Calculated properties

When LaRh(010) on top of NaH(100) is calculated with r2SCAN+rVV10 with HSE06 band edges (remark: this method failed a lab check: a barrier's change between two metals on one substrate), the Ec − EF at the interface is 1.65 eV and the EF − Ev at the interface is 3.25 eV.